Calculated properties

At the SCAN level, trigonal MoTiS4 (space group P-3m1, trigonal) (remark: doubtful: it includes the strain energy of another functional's geometry) shows a formation energy of -1.1 eV per atom.
At the DFT (PBE) level, K2Na2OCl2 (space group I4/mmm) shows a formation energy of -1.5 eV per atom.